Compound; Space group; Case; Theory; Result
In2AlAs2Sb; Imm2, no. 44; -1.2% uniaxial strain along [001]; DFT (r2SCAN); cell volume per atom 29 Å³ per atom
CdSiSe3; Cm; at 1.5 GPa; HSE06@PBE; calculated energy band gap 1.0 eV
AlPSe3; R-3, no. 148; -; r²SCAN+rVV10; cell volume per atom 22 Å³ per atom
YAl4N5; R-3m, no. 166; -; DFT-PBE; electron effective mass m* 0.50 m₀
Li2AuZnCd4; R3m, no. 160; -; PET-OMAD-S (machine-learned potential); "elastic tensor component C11 106.9 GPa; elastic tensor component C12 43.64 GPa; elastic tensor component C13 29.91 GPa; elastic tensor component C33 109.8 GPa; elastic tensor component C44 13.66 GPa"
SiGe5P8; Pm; at 3 GPa; DFT (r2SCAN); calculated energy band gap 0.0 eV
Ba2CaTeO6; Fm-3m; -; PET-OMat-S (machine-learned potential); bulk modulus K 104 GPa
ordered Ge0.5Si0.5O2; F-43m, no. 216; at 1.5 GPa; B3LYP; calculated energy band gap 6.5 eV